Simulation summary

We ran r2SCAN on CoPt3Mn4 [C2/m, monoclinic] (remark: not the ground state) and found that its mean distance from the Mn site to its 12 nearest neighbours is 2.745 Å. When MnNi5 [C2/m, monoclinic] is calculated with PBEsol, the mean distance from the Mn site to its 12 nearest neighbours is 2.471 Å. We ran PBEsol on Co2Mn3 [C2/m, monoclinic] (remark: not the ground state; doubtful) and found that its mean distance from the Mn site to its 12 nearest neighbours is 2.436 Å. We ran r2SCAN on FeCoMn4 [P21/m] (remark: doubtful) and found that its mean distance from the Mn site to its 12 nearest neighbours is 2.657 Å.